Simulation summary

HSE06 hybrid DFT run on near-interface Si vacancy bearing 2 H atoms in the Si3N4/Si(001) stack, 1.2 Å from interface 1 on the Si side (remark: one site in one model; this method missed its lab check) finished: isotropic HFCC (29Si) of the atom with the largest spin population, charge state -1 = -351.7 MHz
HSE06 hybrid DFT run on silicon vacancy near the interface between SiO2 and Si0.75Ge0.25(001) strained to the Si lattice, 3.5 Å from interface 1 on the Si0.75Ge0.25 side, at a site with 1 Ge and 3 Si nearest neighbours (remark: one site in one model; this method missed its lab check) finished: isotropic HFCC (29Si) of the atom with the largest spin population, charge state -1 = -479.8 MHz
HSE06 hybrid DFT run on near-interface oxygen vacancy in a-La2O3/a-SiO2, interface 2, depth 4.6 Å into a-SiO2, 2 silicon neighbors (remark: one site in one model; this method missed its lab check) finished: isotropic HFCC (29Si) of the atom with the largest spin population, charge state +1 = -1102.4 MHz
HSE06 hybrid DFT run on germanium vacancy close to the interface between SiO2 and Si0.5Ge0.5(001) strained to the Si lattice constant, 3.7 Å from interface 1 on the Si0.5Ge0.5 side, at a site with 1 Ge and 3 Si nearest neighbours (remark: one site in one model; this method missed its lab check) finished: isotropic HFCC (29Si) of the atom with the largest spin population, charge state -1 = -352.1 MHz
HSE06 hybrid DFT run on O vacancy near the interface of HfO2/SiO2 on Si(110), in a-SiO2, 0.2 Å from the Si(110)/SiO2 interface (top Si face, interface 1), site bonded to 2 Si (remark: one site in one model; this method missed its lab check) finished: isotropic HFCC (29Si) of the atom with the largest spin population, charge state +1 = -237.6 MHz
HSE06 hybrid DFT run on vacancy on an O site near the interface of SiO2 with polar-face 4H-SiC (structure model 3), depth 0.8 Å from interface 1 into amorphous SiO2, 4H-SiC Si face (0001), site bonded to 2 Si (remark: one site in one model; this method missed its lab check) finished: isotropic HFCC (29Si) of the atom with the largest spin population, charge state +1 = -1228.5 MHz
HSE06 hybrid DFT run on boron substituting for silicon with added hydrogen close to the interface between Si4O5N2 and Si(001), 1.1 Å from interface 1 on the Si side (remark: one site in one model; this method missed its lab check) finished: isotropic HFCC (29Si) of the atom with the largest spin population, charge state +1 = -287.1 MHz
HSE06 hybrid DFT run on an O vacancy near the interface of SiO2 on relaxed Si0.25Ge0.75(001), 1.6 Å into the amorphous SiO2 from interface 2, at a site bonded to 2 Si (remark: one site in one model; this method missed its lab check) finished: isotropic HFCC (29Si) of the atom with the largest spin population, charge state +1 = -664.2 MHz